Calculated properties

| Compound | Symmetry | System | Functional | Remark | Result |
|---|---|---|---|---|---|
| HCOOH* → COOH* + H* on Ir(211) precovered with 12.8 F/nm² | - | in-plane cell area 1.09 nm² | RPBE//rev-vdW-DF2 | the layer rearranges into a higher form than its reference, and a lower one may exist; the clean surface's value is doubtful | change in transition-state energy from the clean surface, with both energies relative to the gas 1.90 eV |
| alpha-quartz SiO₂(0001) carrying 9.7 geminal silanols per square nanometre | - | band of the Si-O stretch of OH bonded to Si (mixed with the bend of OH bonded to Si; motion of the slab's own bonds; the lower in wavenumber of 2 such; one mode per cell) at the reacting site after the step O-H* + HfCl4 → O-HfCl3* + HCl, in-plane cell area of 1.4 nm² | DFT (PBEsol) | the product may have lower forms | bond length averaged over the stretching bonds 1.650 Å |
| bare TiN (100) substrate | - | surface Ti atom (bonded to 5 N, and to S of the adsorbate; level with the adsorbate-free surface's top heavy atom; one of 2 alike) beside the adsorbed product of the step H2S → SH* + H* (H2S dissociates at a bond to H), θ = 0.86 nm⁻² | RPBE ΔSCF on r2SCAN+rVV10 geometries | its lab check passed, but had no case like this; its calibration, in a metal, may not carry over; the product may have lower forms | Ti 2p3/2 core-level binding energy (CLBE, Fermi-level reference, aligned to one measured peak) 455.00 eV |
| corundum (Al₂O₃) | - | defect pair of a La dopant on an Al site and a Zr dopant on an Al site, charge-state-specific ground-state geometry | hybrid DFT (HSE06) | the supercell may bias an open shell's anisotropy; not checked against measurements | (+1/0) charge transition level above the VBM at -1.5% hydrostatic volume change 6.199 eV; (+1/0) charge transition level above the VBM at +1.5% hydrostatic volume change 6.101 eV; CTL (+1/0) referenced to the valence band edge, -2% in-plane biaxial strain on (001) 6.287 eV; CTL (+1/0) referenced to the valence band edge, +2% in-plane biaxial strain on (001) 5.786 eV; thermodynamic transition level (+1/0) relative to the valence band maximum, uniaxial stress along [100] giving -1% strain, energetically preferred orientation 6.172 eV; thermodynamic transition level (+1/0) relative to the valence band maximum, uniaxial stress along [100] giving +1% strain, energetically preferred orientation 6.085 eV |
| Ga₂O₃ (amorphous) | - | O atom (bonded to 3 Ga; 2.90 Å from the defect) at interstitial H (charge -1; as H on metal; nearest metals Ga at 1.6 Å, Ga at 1.8 Å, Ga at 2.8 Å, Ga at 2.8 Å and Ga at 3.0 Å) | DFT (r2SCAN) | such values missed their lab check; a learned potential made the glass; usually not the lowest form at this charge; includes a lasting rearrangement of the glass | ¹⁷O quadrupolar coupling constant C_Q 6.01 MHz; EFG asymmetry parameter η 0.36 |
| baddeleyite-type HfO₂ | - | defect pair of a Ti dopant on a Hf site and H at an interstitial site, total spin moment of 0 μB in the -1 charge state and 1 μB in the -2 charge state, with a metastable structure in the -2 charge state | DFT (r2SCAN) | one charge is never the lowest (negative U); the pair isn't bound at some charges; such values missed their lab check | E_rel (q = -1, from the q = -2 geometry) 0.98 eV; mean number of phonons emitted (Huang–Rhys factor) on relaxing in charge state -1 from the charge -2 geometry 22; effective vibrational energy ħΩ of the charge -1 state along the -1/-2 configuration coordinate 37 meV; effective vibrational energy ħΩ of the charge -2 state along the -1/-2 configuration coordinate 39 meV |
| a 2-atom Mn cluster on Si(111), with one H on each top Si atom | - | lowest form found, including any reaction with the surface | rev-vdW-DF2 | the same calculation in r2SCAN+rVV10 missed its lab check; an atom lies within the surface; includes the cost of raising sunken adatoms to the surface; it reacts with the surface, and a lower structure may well be missing; its magnetic state differs between methods | energy gain per atom on clustering of isolated adatoms (positive if clustering is favourable) -0.23 eV |
| uncoated ZrN(100) substrate | - | ordered monolayer of the phosphonic acid C8H19O3P (R-PO(OH)2 → RPO3H* + ½ H2, R = octyl), 4.77 × 10¹⁴ molecules/cm², 1 per cell | rev-vdW-DF2 | - | number of tail bonds in the gauche conformation 0 per cell; number of adsorbate–surface bonds averaged over the molecules 2 per molecule; average O–Zr bond length (molecule–surface) 2.20 Å |
| thermal ALD of HfSi on Si-terminated HfSi(210) (axes b < c < a) from Hf(N(CH3)2)3Cp, then Si3H8 | - | doses: 10 Pa for 2 s then 100 Pa for 10 s, with 5 s purges | a mean-field microkinetic model on r2SCAN+rVV10//rev-vdW-DF2 (worse than guessing on published processes) | this model missed its lab check; the model has no sink for the precursor's carbon, so any that stays limits growth; no growth of HfSi, with solid SiC favoured; that may be false, as this functional puts deposition too far uphill | net Hf growth per cycle at 400 °C 0.00 atoms/nm²; net Si growth per cycle at 400 °C 0.00 atoms/nm² |
| CoCl adsorbed on Cl-precovered (9.0 nm⁻²) Si-terminated CoSi₂(111) | - | in-plane cell area 1.12 nm² | rev-vdW-DF2 | this method missed its lab check on clean surfaces; the surface itself rearranges; the layer rearranges into a higher form than its reference, and a lower one may exist; may include a further rebuilding of the surface | formation energy (reference species: Co(s), HCl(g), H₂(g)) 0.63 eV; change in adsorption energy relative to the clean surface (positive = weaker binding) 1.80 eV |
| amorphous InGaZnO4 with 6.9 OH per nm² | - | reaction O-H* + InCl3 → O-InCl2* + HCl (first ligand exchange), 1.16 nm² cell | r2SCAN+rVV10 | this method missed its lab check on barriers; a lower path may exist; a more strongly bound state lies off this path; one patch of a glass that a learned potential made; the gas binds more strongly elsewhere, from where a barrier would be higher | barrier height ΔE‡ referenced to the adsorbed reactant state 1.44 eV; overall barrier Eb (biggest climb from any state to a downstream state, up to and including desorption) 1.82 eV |
| antipolar orthorhombic (Pbca) ZrO2 with Sc on 6.25% of the cation sites and V on 6.25% of the cation sites | - | stress-free, one quasi-random Zr28Sc2V2O64 cell | DFT (PBEsol) | not checked against measurements | theoretical band-gap energy (counting any defect levels) 1.80 eV |
| amorphous Ga-Zn mixed oxide with a molar Ga-to-Zn ratio of 1:5 | - | O atom (neighbours Ga at 1.88 Å (which has 4 O), Zn at 1.91 Å (4 O), Zn at 2.04 Å (5 O), Zn at 2.12 Å (5 O)), defect-free, melt-quenched sample 3, broadened by 1 eV, energy scale aligned to the experimental peak of ZnO | LAK with a full core hole on r2SCAN geometries | such values missed their lab check; a learned potential made the glass | O K-edge XANES onset energy at σ = 0.25 Mb 532.18 eV; O K-edge XAS intensity-weighted average energy (IWAE, 528–548 eV) 538.61 eV; position of the only O K-edge absorption peak 535.3 eV |
| CCO* → C2* + O* on Al/Cu-terminated η2-CuAl(001) (axes b < c < a) | - | - | rev-vdW-DF2 | this method missed its lab check; the surface itself rearranges | transition-state energy relative to the adsorbed reactant 0.79 eV |
| Al-doped wurtzite CdS (P6₃mc) with Al on 1.39% of the Cd sites (2.8×10²⁰ cm⁻³) | - | periodically repeated neutral impurity, at the pure host's r2SCAN+rVV10 lattice constants, SOC not included | DFT (r2SCAN) | the same calculation in HSE06 missed its lab check | rigid-band optical mass m*_opt along c of the undoped crystal at matched electron density 0.287 m0; optical effective mass normal to c of the undoped host at the same electron density in the rigid-band approximation 0.314 m0 |
| amorphous Si3N4 with 4.3 NH2 and 4.3 NH per nm² | - | N atom (in a molecule with no bond to the surface; bonded to 2 C and Si; one of 2 alike) of intact adsorbed SiMe2(NMe2)2, coverage 0.86 per nm² | r2SCAN ΔSCF on r2SCAN+rVV10 geometries | not checked against measurements; one small patch, and a learned potential made the glass; the surface is metastable, as it has a lower form | N 1s XPS chemical shift vs. N bonded to 2 C and one Si in gas-phase BDMADMS -0.61 eV; N 1s core-level shift in the initial-state approximation, referenced to N bonded to 2 C and Si in gaseous Me2Si(NMe2)2 0.25 eV; final-state screening contribution to the N 1s core-level shift vs N bound to 2 C and one Si in gaseous bis(dimethylamino)dimethylsilane -0.86 eV |
| reaction Ru(C2H5)Cp(CO)2* → Ru(CH3CH)Cp(CO)2* + H* on CO-precovered Ru(10-15) (8.9 nm⁻²) | - | in-plane cell area 1.69 nm² | harmonic transition-state theory on r2SCAN+rVV10//rev-vdW-DF2 | the same calculation in rev-vdW-DF2 missed its lab check on clean surfaces' barriers; any barrier to entering the layer is left out; may be too fast, as any rise to the separated fragments isn't counted | log10 of the reactive sticking coefficient at 300 °C, neglecting site blocking by the layer 0.0 |
| amorphous In-Ga mixed oxide with a molar In-to-Ga ratio of 2:1 | - | O atom (bonded to 1 In and 2 Ga at 1.87 to 2.16 Å), melt-quench model no. 6, without defects | HSE06 on r2SCAN geometries | such values missed their lab check; a learned potential made the glass | ¹⁷O quadrupolar coupling constant C_Q 4.54 MHz |
| bare AlN (10-10) substrate | - | Si atom (bonded to N and 3 C; one of 2 alike) of intact adsorbed SiMe3(NHSiMe3), θ = 0.59 nm⁻² | r2SCAN ΔSCF on r2SCAN+rVV10 geometries | not checked against measurements; at best metastable, as a reacted form is lower | Si 2p3/2 CLS vs. Si bonded to N and 3 C in gas-phase SiMe3(NHSiMe3) 0.71 eV; initial-state part of the Si 2p3/2 shift (relative to Si bonded to N and 3 C in gaseous SiMe3(NHSiMe3)) 1.81 eV; final-state (screening) part of the Si 2p3/2 shift (relative to Si bonded to N and 3 C in gaseous SiMe3(NHSiMe3)) -1.10 eV |
| bixbyite In₂O₃ | Ia-3, cubic | defect pair of a N dopant on an O site and a N dopant on an O site, charge +2, C2 symmetry, atom: the other of the defect's two N, with 1 N and 3 In as neighbours | DFT (r2SCAN) | - | single-atom spring constant k_max along the stiffest direction with all other atoms clamped 48.6 eV/Å²; second-largest eigenvalue of the single-atom Hessian (all other atoms frozen) 7.42 eV/Å²; minimum principal value of the onsite force-constant tensor Φii (all other atoms clamped) 4.36 eV/Å² |
| monoclinic ZrO₂ | - | defect pair of a F dopant on an O site and a Si dopant on a Zr site, charge 0, spin 1/2, on the O site with 4 Zr at a mean 2.21 Å, about C1 symmetry, nucleus: Zr with 7 O at 2.05 to 2.28 Å, 3.43 Å from the atom with the most spin | DD-PBE0 on HSE06 geometries | this charge is never the stable one | ⁹¹Zr quadrupole coupling constant CQ -18.4 MHz; net spin within the atom's Voronoi cell 0.011 electrons |
| non-crystalline In–Ga–Zn oxide with [In]:[Ga]:[Zn] = 5:1:3 | - | In atom (bonded to 5 O; 3.75 Å from the defect) at an O vacancy (charge +2; the missing O was bonded to 1 In and 3 Zn; nearest metals Zn at 2.2 Å, In at 2.2 Å, Zn at 2.3 Å, Zn at 2.3 Å and In at 2.8 Å) | DFT (r2SCAN) | not checked against measurements; a learned potential made the glass; without the cell's charged background, about 0.2 eV higher per unit of positive charge; with the core hole its sign may differ | In 1s BE shift (initial state only) vs. mean In BE of the defect-free film -0.18 eV; initial-state ΔBE(In 1s) vs. the same atom without the defect -0.01 eV |
| wurtzite ZnO | P63mc | Si on Zn's site next to Sn on Zn's site, charge +2, Cs symmetry, local vibrational mode: the 3rd highest of 6 | HSE06 at r2SCAN's lattice | its lab check passed, but had no case like this | harmonic frequency 829 1/cm |
| BN | F-43m | Pb on B's site, with the pure elements as reservoirs | hybrid DFT (HSE06) | not converged with the cell's size; not checked against measurements | formation energy at the VBM for charge state 0 16.55 eV |